BaAmO3 (barium americate) (Imma) by r²SCAN → magnetic moment per atom 1.00 Bohr magnetons per atom
CrMnB4 (P6/mmm) by r²SCAN → magnetic moment per atom 0.11 Bohr magnetons per atom
C14H13ClCuN2O6 (P-1) by r2SCAN+rVV10 → magnetic moment per atom 0.03 Bohr magnetons per atom
Hf2Co17 (R-3m) by r²SCAN → magnetic moment per atom 1.45 Bohr magnetons per atom
Ca3Co4Ge4 (I-43m) by r²SCAN → magnetic moment per atom 0.00 Bohr magnetons per atom
Sc3Hf2In3 (Immm) by r²SCAN → magnetic moment per atom 0.00 Bohr magnetons per atom
CoFeF6 (P-1) by r2SCAN+U → magnetic moment per atom 0.12 Bohr magnetons per atom
MnPt14Ga (Amm2) by r²SCAN → magnetic moment per atom 0.00 Bohr magnetons per atom